According to DFT-r2SCAN, a (0001) slab of ordered Sn0.5Ge0.5 (R-3m) (14.1 Å thick hydrogen-passivated film) has a conduction band minimum below the vacuum level of 4.4 eV.
According to DFT-r2SCAN, a (100) slab of ZrSiSe (P4/nmm) (5.4-Å-thick slab) has a work function of 4.5 eV.
According to MACE-MPA-0 (machine-learned potential), PdNiGe2 (Pmn21) has a minimum optical phonon frequency ω_min at the Γ point (imaginary modes negative) of 78.08 cm^-1.
At the DFT-HSE06 level, GaTlCs2Cl3F3 (R3m) (remark: doubtful: it includes the strain energy of another functional's geometry) shows a formation energy referenced to the R3m phases of Cs2Tl2Cl3F3 and Cs2Ga2Cl3F3 of 172.1 meV atom⁻¹.
At the DFT-PBEsol level, the (100) surface of In2Al2S5O (C2) (18.1 Å film) shows an IP of 5.7 eV.
According to DFT-PBEsol, MgHgS2 (P-4m2) (remark: doubtful) has a static dielectric constant κ of 12.
At the WC level, the (010) surface of ZnWO4 (P2/c) (11.4 Å film) (remark: doubtful: it includes the strain energy of another functional's geometry) shows a surface formation energy of 0.4 J m⁻².
According to DFT-PBE, a (110) slab of calcium boride (CaB6) (Pm-3m) (8.8-Å-thick slab) has a surface formation energy of 3.0 J m⁻².
According to r²SCAN+rVV10, a 2D sheet of titanium tin molybdenum selenide (Ti2Sn2MoSe10) (C2) (1-layer) has a formation enthalpy of -0.7 eV per atom.
At the DFT-HSE06 level, P substituting for Si (site 6 of 9) in GeSi3 (P3m1) (11.1% P) (remark: doubtful) shows a net spin magnetization integrated over the cell of 0.250 μB and a largest single-site spin moment (m_max) of 0.047 μB.
According to DFT (LDA), a 2D sheet of 2H-WTe2 (P6_3/mmc) (1-layer) has a conduction band minimum below the vacuum level of 3.7 eV.
At the DFT-r2SCAN level, a (100) slab of t-HfO2 (8.9-Å-thick slab) shows a conduction band minimum below the vacuum level of 1.6 eV. In the lab, HfO2 (phase not stated) shows an electron affinity of 2.5 eV.